Calculated properties

| Crystal | Symmetry | System | Functional | Remark | Result |
|---|---|---|---|---|---|
| InGaZnO4 | P2/m | Al on Ga's site next to interstitial O, Ga and Zn ordered in rows, charge -2, C1 symmetry, local vibrational mode: the highest of 3 found about its light atoms | HSE06 at r²SCAN's lattice | its lab check passed, but had no case like this; the structure may be metastable in r2SCAN | harmonic wavenumber 826 cm-1 |
| H-terminated Ge(111) (one H per surface Ge atom) | - | ordered monolayer of the alkyne C8H6 (Ge-H* + R-C≡CH → Ge-CH=CHR*, R = phenyl), 4.81 × 10¹⁴ molecules/cm², 2 per cell | optB88-vdW on rev-vdW-DF2 geometries | this kind of calculation missed its lab check; such changes were mostly too negative | change in work function on coating (the step in the vacuum level, with no band bending) -1.01 eV |
| Rh at the bcc Mo Σ11 (332)[1-10] symmetric tilt boundary | - | 1 solute atom per 0.93 nm² | GGA-PBEsol | the same calculation in r2SCAN missed its lab check | segregation energy from a substitutional site in bulk Mo (negative if bound) (most stable site) -1.52 eV |
| amorphous HfO2 with 6.7×10¹⁴ F atoms/cm² | - | ligand transfer F* + Ga(CH3)3 → CH3* + GaF(CH3)2, which hands CH3 to a top Hf atom (originally bonded to 5 F and 1 O), 1.19 nm^2 surface supercell | RPBE//r²SCAN+rVV10 | r2SCAN+rVV10 missed its lab check on barriers; a higher saddle may lie on the way; a lower path may exist; one patch of a glass that a learned potential made; the barrier may be largely the molecule's release from another site; the saddle may be that of another motion; the surface is metastable, as it has a lower form | activation barrier (from the adsorbed state) 0.96 eV; transition-state energy (relative to the separated reactants) 1.23 eV; reverse barrier (from the adsorbed products) 0.57 eV |
| polar orthorhombic (Pca21) ZrO2 with Ba on 6.25% of the cation sites and Ta on 12.5% of the cation sites | - | stress-free, one quasi-random Zr26Ta4Ba2O64 cell | HSE | not checked against measurements | Hill bulk modulus 120 GPa; Hill shear modulus 84 GPa |
| bare bixbyite In2O3(111) | - | surface In atom (bonded to 4 O, and to F of the adsorbate; 0.8 Å below the adsorbate-free surface's top heavy atom; one of 2 alike) beside reacted NF3 (split into NO (with O from the slab, on O) and 3 × F (on In)), coverage 0.56 per nm² | r²SCAN ΔSCF on r²SCAN+rVV10 geometries | its lab check passed, but had no case like this; other products may be lower | core-level In 3d5/2 binding-energy shift (relative to the substrate's own line) 0.37 eV; initial-state part of the In 3d5/2 shift (relative to the substrate's own line) 0.17 eV; final-state (screening) part of the In 3d5/2 shift (relative to the substrate's own line) 0.20 eV |
| TiB2 (titanium diboride) | P6/mmm | vacancy-assisted vanadium migration, occupying the Ti lattice site, associated with a missing Ti atom | r²SCAN | - | Bader charge of V (in the lowest state) 1.33 e; magnetic moment of V (in the lowest state) 0 μB; relaxation volume (in the lowest state) -4.4 Å³; shortest V-B distance (in the lowest state) 2.34 Å; shortest V-Ti distance (in the lowest state) 3.01 Å |
| RuTi | Pm-3m | vacancy-assisted Li migration, occupying the Ru lattice site, associated with a missing Ru atom | r²SCAN | this method missed its lab check; an upper bound | activation energy of diffusion at a fixed vacancy concentration 4.19 eV |
| a-In-Ga-O (cation ratio In:Ga = 1:1) | - | O atom (bonded to 2 In and 1 Ga; 1.80 Å from the defect) at interstitial H (charge +1; as a hydroxyl; nearest metals In at 2.7 Å, In at 2.7 Å, In at 2.8 Å, Ga at 3.0 Å and Ga at 3.4 Å) | r²SCAN | not checked against measurements; a learned potential made the glass; without the cell's charged background, about 0.2 eV higher per unit of positive charge; with the core hole its sign may differ | initial-state O 1s binding-energy shift (relative to its element's mean in the defect-free film) 0.29 eV; initial-state O 1s binding-energy shift (relative to the same atom without the defect) 0.56 eV |
| reaction SiH3N(CH3)2* → SiH2N(CH3)2* + H* on Si-terminated PtSi(011) (axes b < a < c) precovered with 3.8 CH2CHCH2 per nm² | - | cell cross-section 1.58 nm^2 | harmonic transition-state theory on r²SCAN+rVV10//rev-vdW-DF2 | the same calculation in rev-vdW-DF2 missed its lab check on clean surfaces' barriers; any barrier to entering the layer is left out; may be too fast, as any rise to the separated fragments isn't counted | log10 of the reaction probability per collision from the gas (300 °C, if the layer doesn't block it) -5.4 |
| Cu | Fm-3m | Co-O pair (Co on Cu's site and interstitial O), 108-site supercell, 3.14 Å apart, sharing 3 host neighbours, O beside 6 Cu | r²SCAN | not checked against measurements; a lower filling of the d orbitals may be missing | binding energy (positive if they attract) -0.054 eV |
| C solute at the Σ9 (114)[1-10] STGB in fcc Ir | - | interstitial site, solute coverage 3.19 atoms/nm² | PBEsol + spin-orbit coupling + Landauer transport | the same calculation in r2SCAN missed its lab check on pure metals' clean boundaries; a lower structure may exist; may not be converged | specific resistance added to the clean boundary's 0.079 fΩ m²; specific resistance 0.663 fΩ m²; mean electron reflection probability 56.4 %; Landauer conductance per area 0.8503 ×10¹⁵ S/m² |
| ZnF2(110) + 1 ZnF2 unit | - | reaction Zn* + 2 F* + 2 PMe3(g) → ZnF2(PMe3)2(g) at the added Zn atom (originally bonded to 5 F), 1.65 nm^2 surface supercell | RPBE//r²SCAN+rVV10 | not checked against measurements | overall reaction energy per atom removed -0.47 eV |
| 4H-SiC (space group P6₃mc) in which Pb replaces 2.78% of the C atoms (1.3×10²¹ cm⁻³) | - | neutral dopants periodically arranged on hexagonal sites (4 Si neighbors, symmetry 3m), undoped lattice constants from r2SCAN, SOC omitted | r²SCAN | not checked against measurements; another form is close in energy, and other methods may prefer it | band velocity relative to the undoped band's (corrected for the array's band folding, conduction band, at the level that one electron per dopant would reach) 0.98; spectral weight kept by the unfolded band (conduction band, at the level that one electron per dopant would reach) 75 %; share of the band on Pb (conduction band, at the level that one electron per dopant would reach) 4.9 %; share of the band on the replaced atom before doping (conduction band, at the level that one electron per dopant would reach) 0.7 % |
| Mo3Al | Pm-3n | Cd at the Mo position | optB86b-vdW on r²SCAN geometries | not checked against measurements | solution energy (against bulk Cd and bulk Mo) 2.57 eV |
| interstitial Pd in amorphous Ir45Ta55 | - | relaxed from the largest voids, site-averaged | r²SCAN | this method missed its lab check; a learned potential made the glass; single hops understate the barrier to diffusion | barrier of the easiest single hop 1.51 eV |
| α-aluminium oxide | - | Al vacancy next to Hf at the Al position, global-minimum configuration found for each charge state | HSE | not checked against measurements | relaxation volume (charge 0) 13.0 Å³ |
| wurtzite GaN | P63mc | Be on Ga's site next to Sc on Ga's site, net spin 1 μB at charge 0 and 0 μB at charge -1 | HISS | such values missed their lab check | effective phonon energy (charge 0, along the 0/-1 configuration coordinate) 37 meV; relaxation energy (charge -1, from the geometry of charge 0) 1.18 eV; Huang Rhys factor (charge -1, from the geometry of charge 0) 26; effective phonon energy (charge -1, along the 0/-1 configuration coordinate) 43 meV; emission width at 0 K (electron capture at charge 0) 0.44 eV |
| Ru(0001) with a quarter monolayer of atomic oxygen adsorbed at hcp hollows in a (2×2) arrangement | - | surface O atom (bonded to 3 Ru, and to Hf of the adsorbate; 0.1 Å above the adsorbate-free surface's top heavy atom) beside intact adsorbed Hf(MeCp)2Me(OMe), adsorbed at an areal density of 0.57/nm² | PBEsol ΔSCF on r²SCAN+rVV10 geometries | its lab check passed, but had no case like this; at best metastable, as a reacted form is lower | core-level O 1s binding energy (from the Fermi level, calibrated to one measured line) 530.83 eV |
| reaction Ti(CH3)2Cp2* → Ti(CH2)(CH3)Cp2* + H* on Si-terminated C54-TiSi2(111) precovered with 2.8 (Cp) per nm² | - | cell cross-section 1.82 nm^2 | RPBE//rev-vdW-DF2 | the layer rearranges into a higher form than its reference, and a lower one may exist | energy of the transition state less that on the clean surface, both relative to the gas 1.31 eV |
| monoclinic ZrO2 | P21/c | Nb on Zr's site, charge -1, spin 1, about C1 symmetry, nucleus: O with 3 Zr at 2.14 to 2.23 Å and 1 Nb at 2.23 Å, 2.23 Å from the atom with the most spin | PBEsol on HSE06 geometries | - | isotropic ¹⁷O hyperfine coupling a 2.04 MHz; axial ¹⁷O hyperfine coupling b (A∥ = a + 2b) -1.74 MHz; quadrupole coupling eQVzz/h of ¹⁷O -0.87 MHz; net spin on the atom (in its Voronoi cell) 0.063 electrons |
| cubic diamond (carbon) | - | substitutional Sc atom, total magnetic moment 1 μB for q = 0 and 0 μB for q = -1 | DD-r²SCAN | - | transition level above valence band (0/-1) 2.16 eV; transition level below conduction band (0/-1) 3.42 eV |
| the reaction Si3H8* → SiH3SiH2SiH2* + H* on Si-terminated tetragonal MoSi2(112) precovered with 3.6 (Cp) per nm² | - | 1.65 nm² cell | harmonic transition-state theory on RPBE//rev-vdW-DF2 | the layer rearranges into a higher form than its reference, and a lower one may exist; the search may have missed a lower arrangement of the layer; the reactant is unbound in this method, so this means little | log10 of the forward rate constant in s⁻¹ (200 °C) -5.7; log10 of the forward rate constant in s⁻¹ (300 °C) -2.6; log10 of the forward rate constant in s⁻¹ (400 °C) -0.5 |
| gas-phase insertion pathway from BCl3 + SiHCl to BCl2SiHCl2 | - | - | ωB97X-D3(BJ) | - | reaction entropy at 298 K and 1 bar -145.2 J/(mol K); zero-point contribution to the reaction enthalpy 10.7 kJ/mol |
| rutile titania | P42/mnm | Os at the Ti position, charge 0, spin 1, about D2h symmetry, nucleus: Ti with 6 O at 1.92 to 1.97 Å, 3.59 Å from the atom with the most spin, mean of 4 alike | DD-PBE0 on HSE06 geometries | hardly checked against measurements for such a metal | isotropic ⁴⁷Ti hyperfine coupling a 0.42 MHz; axial ⁴⁷Ti hyperfine coupling b (A∥ = a + 2b) 0.08 MHz |
| ordered In0.25Al0.75As | P-43m | W interstitial, chemically ordered alloy | r²SCAN with HSE06 band edges | a lower state may be missing | zero phonon line (hole capture at charge 0) 1.11 eV; relaxation energy (hole capture at charge 0) 0.16 eV; mean phonon energy (hole capture at charge 0) 33 meV; lower bound on the Huang Rhys factor (hole capture at charge 0) 5.0; classical barrier to nonradiative capture (hole capture at charge 0) 1.36 eV; emission width at 300 K (hole capture at charge 0) 0.23 eV |
| aqueous deprotonation step [Au(SO4)(H2O)]⁻ → [Au(SO4)(OH)]²⁻ + H⁺ | - | ligand, in any protonation state: sulfate | ωB97M-V/SMD//B3LYP-D4 with no outer waters and a literature proton hydration energy | this method missed its lab check; the method's mean absolute error on like measurements is 4.1 log units | pKa at 25 °C 4.1; standard Gibbs energy of reaction at 25 °C 23.5 kJ/mol |
| Cd-doped wurtzite ZnS with Cd on 50% of cation sites | - | fully relaxed Zn24Cd24S48 supercell, one special quasi-random structure | GGA-PBEsol | not checked against measurements | lattice constant a 3.950 Å; lattice constant c 6.454 Å |
| the aqueous cleavage of the Si-O bond of Si(CH3)(OH)2-OSiH3 (a cluster model of a low-k organosilicate) by H3PO4 with H3O⁺ | - | 3 further explicit waters, etchant at 1 mol/L, its parts already together, associative path | PBE0-D3(BJ)/SMD//B3LYP-D4 | this method missed its lab check | Gibbs energy barrier at 25 °C (largest rise from the reactants or any minimum reached first) 78.9 kJ/mol; log10 of the Eyring rate per bond in s⁻¹ (25 °C, 1 mol/L of preassociated etchant) -1.0 |
| gaseous MgC11H21NO3 in the saturated vapor over solid Mg2(dmamp)2(acac)2 | - | molecular solid crystallizing in P-1, primitive cell containing 1 formula unit | rev-vdW-DF2 | this method missed its lab check on differences between like compounds; melting and decomposition are ignored; this method overstates metal-organics' vapor pressures, on average over tenfold; this functional's sublimation energies depend on the pseudopotentials | mole fraction (at the temperature where the vapor pressure is 1 Torr) 7.1e-07 |
| gas-phase dissociative electron attachment e⁻ + Si(OMe)2(OiPr) → Si(OMe)(OiPr) + OCH3⁻ | - | - | CCSD(T)//ωB97X-D3(BJ) | not checked against measurements | thermochemical threshold energy at 0 K 1.30 eV |
| aqueous cleavage of the Si-O bond of Si(OH)3-OPO(OH)2 (a cluster model of phosphosilicate glass) by HF with HCl | - | associative mechanism, 3 additional explicit waters, preformed etchant complex at 1 mol/L | ωB97M-V/SMD//B3LYP-D4 | this method missed its lab check | Gibbs energy barrier at 25 °C (largest rise from the reactants or any minimum reached first) 39.8 kJ/mol; log10 of the Eyring rate per bond in s⁻¹ (25 °C, 1 mol/L of preassociated etchant) 5.8 |